Calculated properties

HSE06 on r²SCAN geometries gives an In atom (neighbours O at 2.04, 2.07, 2.11 and 2.11 Å; nearest metal Zn at 3.16 Å; 3.92 Å from the defect) at an O vacancy (charge +2; the missing O was bonded to 3 Ga; nearest metals Ga at 1.7 Å, Ga at 2.1 Å, Ga at 2.7 Å, Ga at 2.7 Å and In at 3.3 Å) in amorphous InGaZnO4 (cooled at 3 K/ps) (remark: such values missed their lab check, which had only other elements; a learned potential made the glass; includes a lasting rearrangement of the glass) a ¹¹⁵In quadrupolar coupling constant C_Q of -231 MHz and a quadrupolar asymmetry of 0.24.